Simulation summary

Calculations on Y2Ir3PdGa4 [No. 115] with DFT (PBEsol) yield a DOS within ~0.4 eV of EF of 0.540 states/eV per atom. Calculations on Ca5MnP4 [No. 8] with r2SCAN meta-GGA (remark: not the ground state) yield a unit-cell parameter a of 16.53 angstrom, a b of 4.092 angstrom and a unit cell dimension c of 7.185 angstrom. With r2SCAN meta-GGA, we obtain for a neutral vacant titanium site in TiMnFe2Ir2Al2 [No. 115] (32-atom host supercell) (remark: doubtful) an average outward displacement of the defect's nearest neighbors of -0.133 angstrom and a largest displacement magnitude among host-lattice atoms of 0.277 angstrom. With v2-sregTM, we obtain for a (110)-oriented Co2ZnGe surface [No. 123] (slab thickness = 8.0 Å) a work function Φ of 4.86 eV. With r2SCAN meta-GGA, we obtain for Cs2CuAuBr6 [No. 139] an effective mass of electrons of 0.33 mₑ. Calculations on a cadmium atom occupying an aluminum lattice site in AlSb [No. 205] (substitution level 1/16) with LAK (remark: doubtful: it includes the strain energy of another functional's geometry) yield a substitution energy of 0.35 eV. With BEEF-vdW, we obtain for a (100)-oriented alpha-USi2 surface (slab thickness = 5.8 Å) a work function Φ of 3.89 eV. When USi2 (phase not stated) is measured, the work function is 3 eV (thermionic emission). With r2SCAN meta-GGA, we obtain for Y2Cr3FeCo2C2 [No. 69] (remark: not the ground state; doubtful) an enthalpy of formation of 0.14 eV per atom. Calculations on a (110)-oriented Ti4TaRu5 surface [No. 123] (slab thickness = 6.5 Å) with AM05 (remark: doubtful: it includes the strain energy of another functional's geometry) yield a specific surface energy of 2.90 J/m2. Calculations on a (100)-oriented NaBeP surface [No. 129] (slab thickness = 5.6 Å) with WC yield a calculated lowest direct band-gap energy E_dir of 0.809 eV. Calculations on BeGeAs2 [I-42d] with mBJ yield a hole effective mass (harmonic mean over directions) of 0.232 mₑ. Calculations on Co2PtNi [No. 139] with PET-OMat-S (machine-learned potential) yield an enthalpy of formation of -0.07 eV per atom. Calculations on HfCl2Br2 [P2/c] with rVV10 yield a calculated widest gap in the density of states around EF of 3.152 eV and a calculated highest occupied to lowest unoccupied eigenvalue gap of 3.152 eV. Calculations on InAu2SbBi2 [No. 8] with HSEsol yield an atomic volume of 26.1 Å^3/atom. Calculations on a (100)-oriented TiRuAgAl surface [No. 119] (slab thickness = 3.7 Å) with HSEsol yield a calculated band gap of 0.00 eV. Calculations on a thin (010)-oriented layer of HfCo6Zn5 (~12 Å thick ({110} of the parent cubic lattice), outermost Zn replaced by Hg) with r2SCAN meta-GGA yield a DOS within ~0.2 eV of EF of 0.678 states/eV per atom, a spin polarization near the Fermi level of -41.71 % and a maximum atom-resolved spin moment of 1.602 μ_B.